Computed values

We ran r2SCAN+rVV10 on glassy Bi0.69Si0.16Nb0.15O1.73 (remark: a learned potential made the glass; this method failed its lab check; its conductivities tend to be low) and found that its κ_AF at 100 K is 0.283 W m-1 K-1, its κ_AF at 150 K is 0.370 W m-1 K-1, its κ_AF at 200 K is 0.433 W m-1 K-1, its κ_AF at 250 K is 0.476 W m-1 K-1, its κ_AF at 400 K is 0.544 W m-1 K-1 and its κ_AF at 500 K is 0.565 W m-1 K-1. We ran r2SCAN+rVV10 on glassy hafnium lanthanum oxynitride (La/(Hf+La) = 0.11, N/(N+O) = 0.05) (remark: a learned potential made the glass; this method failed its lab check; its conductivities tend to be low) and found that its κ_AF at 600 K is 0.960 W m-1 K-1. When glassy Ge0.46Te0.14S0.4 is calculated with r2SCAN+rVV10 (remark: a learned potential made the glass; this method failed its lab check; its conductivities tend to be low), the κ_AF at 600 K is 0.214 W m-1 K-1. When glassy CaO–Al2O3–SiO2–MgO (58.1 mol% CaO, 27.1 mol% Al2O3, 7.9 mol% SiO2, 6.9 mol% MgO) is calculated with r2SCAN+rVV10 (remark: a learned potential made the glass; this method failed its lab check; its conductivities tend to be low), the κ_AF at 100 K is 0.532 W m-1 K-1, the κ_AF at 150 K is 0.741 W m-1 K-1, the κ_AF at 200 K is 0.877 W m-1 K-1, the κ_AF at 250 K is 0.967 W m-1 K-1, the κ_AF at 400 K is 1.11 W m-1 K-1 and the κ_AF at 500 K is 1.15 W m-1 K-1. When glassy In0.18Ag0.14Te0.68 is calculated with r2SCAN+rVV10 (remark: a learned potential made the glass; this method failed its lab check; its conductivities tend to be low), the κ_AF at 100 K is 0.137 W m-1 K-1, the κ_AF at 150 K is 0.142 W m-1 K-1, the κ_AF at 200 K is 0.144 W m-1 K-1, the κ_AF at 250 K is 0.145 W m-1 K-1, the κ_AF at 400 K is 0.146 W m-1 K-1 and the κ_AF at 500 K is 0.147 W m-1 K-1. We ran r2SCAN+rVV10 on glassy Sb0.36Te0.31Se0.33 (remark: a learned potential made the glass; this method failed its lab check; its conductivities tend to be low) and found that its κ_AF at 100 K is 0.152 W m-1 K-1, its κ_AF at 150 K is 0.160 W m-1 K-1, its κ_AF at 200 K is 0.163 W m-1 K-1, its κ_AF at 250 K is 0.165 W m-1 K-1, its κ_AF at 400 K is 0.166 W m-1 K-1 and its κ_AF at 500 K is 0.167 W m-1 K-1. We ran r2SCAN+rVV10 on glassy La0.5Ta0.5O2 (remark: a learned potential made the glass; this method failed its lab check; its conductivities tend to be low) and found that its κ_AF at 600 K is 0.794 W m-1 K-1. We ran r2SCAN+rVV10 on amorphous Sn29In28Al25Zn18 oxide (remark: a learned potential made the glass; this method failed its lab check; its conductivities tend to be low) and found that its κ_AF at 600 K is 0.926 W m-1 K-1. We ran r2SCAN+rVV10 on glassy Si0.5Ti0.25Zr0.25O2 (remark: a learned potential made the glass; this method failed its lab check; its conductivities tend to be low) and found that its κ_AF at 600 K is 0.960 W m-1 K-1. When amorphous Ge33Se59Te8 is calculated with r2SCAN+rVV10 (remark: a learned potential made the glass; this method failed its lab check; its conductivities tend to be low), the κ_AF at 600 K is 0.148 W m-1 K-1. We ran r2SCAN+rVV10 on amorphous Ge24Te44Se32 (remark: a learned potential made the glass; this method failed its lab check; its conductivities tend to be low) and found that its κ_AF at 100 K is 0.119 W m-1 K-1, its κ_AF at 150 K is 0.124 W m-1 K-1, its κ_AF at 200 K is 0.126 W m-1 K-1, its κ_AF at 250 K is 0.127 W m-1 K-1, its κ_AF at 400 K is 0.128 W m-1 K-1 and its κ_AF at 500 K is 0.128 W m-1 K-1. We ran r2SCAN+rVV10 on amorphous Ag24Se76 (remark: a learned potential made the glass; this method failed its lab check; its conductivities tend to be low) and found that its κ_AF at 600 K is 0.190 W m-1 K-1. We ran r2SCAN+rVV10 on glassy As0.09Sb0.19Se0.72 (remark: a learned potential made the glass; this method failed its lab check; its conductivities tend to be low) and found that its κ_AF at 100 K is 0.136 W m-1 K-1, its κ_AF at 150 K is 0.143 W m-1 K-1, its κ_AF at 200 K is 0.146 W m-1 K-1, its κ_AF at 250 K is 0.147 W m-1 K-1, its κ_AF at 400 K is 0.149 W m-1 K-1 and its κ_AF at 500 K is 0.149 W m-1 K-1. When amorphous Si94Ca6 oxynitride with 80% N is calculated with r2SCAN+rVV10 (remark: a learned potential made the glass; this method failed its lab check; its conductivities tend to be low), the κ_AF at 600 K is 1.64 W m-1 K-1. When glassy Ge0.28Sb0.14Te0.34Se0.24 is calculated with r2SCAN+rVV10 (remark: a learned potential made the glass; this method failed its lab check; its conductivities tend to be low), the κ_AF at 100 K is 0.140 W m-1 K-1, the κ_AF at 150 K is 0.147 W m-1 K-1, the κ_AF at 200 K is 0.150 W m-1 K-1, the κ_AF at 250 K is 0.151 W m-1 K-1, the κ_AF at 400 K is 0.152 W m-1 K-1 and the κ_AF at 500 K is 0.153 W m-1 K-1. We ran r2SCAN+rVV10 on amorphous Zn46In26Sn15Ga13 oxide (remark: a learned potential made the glass; this method failed its lab check; its conductivities tend to be low) and found that its κ_AF at 600 K is 0.927 W m-1 K-1. When amorphous Ta48Ti26W26 oxide is calculated with r2SCAN+rVV10 (remark: a learned potential made the glass; this method failed its lab check; its conductivities tend to be low), the κ_AF at 600 K is 0.771 W m-1 K-1. We ran r2SCAN+rVV10 on glassy In0.11Ag0.07Te0.3Se0.52 (remark: a learned potential made the glass; this method failed its lab check; its conductivities tend to be low) and found that its κ_AF at 600 K is 0.158 W m-1 K-1. When glassy hafnium aluminum oxynitride (Al/(Hf+Al) = 0.41, N/(N+O) = 0.46) is calculated with r2SCAN+rVV10 (remark: a learned potential made the glass; this method failed its lab check; its conductivities tend to be low), the κ_AF at 100 K is 0.333 W m-1 K-1, the κ_AF at 150 K is 0.476 W m-1 K-1, the κ_AF at 200 K is 0.596 W m-1 K-1, the κ_AF at 250 K is 0.689 W m-1 K-1, the κ_AF at 400 K is 0.851 W m-1 K-1 and the κ_AF at 500 K is 0.904 W m-1 K-1. We ran r2SCAN+rVV10 on glassy Ge0.12Si0.15Se0.73 (remark: a learned potential made the glass; this method failed its lab check; its conductivities tend to be low) and found that its κ_AF at 100 K is 0.123 W m-1 K-1, its κ_AF at 150 K is 0.131 W m-1 K-1, its κ_AF at 200 K is 0.135 W m-1 K-1, its κ_AF at 250 K is 0.137 W m-1 K-1, its κ_AF at 400 K is 0.140 W m-1 K-1 and its κ_AF at 500 K is 0.141 W m-1 K-1. We ran r2SCAN+rVV10 on amorphous Al68Hf20Nb12 oxide (remark: a learned potential made the glass; this method failed its lab check; its conductivities tend to be low) and found that its κ_AF at 100 K is 0.429 W m-1 K-1, its κ_AF at 150 K is 0.669 W m-1 K-1, its κ_AF at 200 K is 0.858 W m-1 K-1, its κ_AF at 250 K is 1.00 W m-1 K-1, its κ_AF at 400 K is 1.24 W m-1 K-1 and its κ_AF at 500 K is 1.32 W m-1 K-1. We ran r2SCAN+rVV10 on amorphous Sb43Si19Se28Te10 (remark: a learned potential made the glass; this method failed its lab check; its conductivities tend to be low) and found that its κ_AF at 600 K is 0.136 W m-1 K-1. When glassy Si0.81Al0.19O1.91 is calculated with r2SCAN+rVV10 (remark: a learned potential made the glass; this method failed its lab check; its conductivities tend to be low), the κ_AF at 100 K is 0.457 W m-1 K-1, the κ_AF at 150 K is 0.642 W m-1 K-1, the κ_AF at 200 K is 0.772 W m-1 K-1, the κ_AF at 250 K is 0.868 W m-1 K-1, the κ_AF at 400 K is 1.04 W m-1 K-1 and the κ_AF at 500 K is 1.10 W m-1 K-1. We ran r2SCAN+rVV10 on glassy Ge–Te (20 at.% Ge and 80 at.% Te) (remark: a learned potential made the glass; this method failed its lab check; its conductivities tend to be low) and found that its κ_AF at 100 K is 0.118 W m-1 K-1, its κ_AF at 150 K is 0.122 W m-1 K-1, its κ_AF at 200 K is 0.123 W m-1 K-1, its κ_AF at 250 K is 0.124 W m-1 K-1, its κ_AF at 400 K is 0.125 W m-1 K-1 and its κ_AF at 500 K is 0.125 W m-1 K-1.